With r²SCAN, we obtain for interstitial Si in Sr4Ti3O10 (space group I4/mmm) (remark: may include the filling of a band) an interstitial silicon binding energy of -4.30 eV.